Computed values

Formula & Symmetry & Functional & Volume [Å³ per atom] \\
\hline
CdGa$_{4}$As$_{4}$Se & R3m, no. 160 & PBEsol & 23.7 \\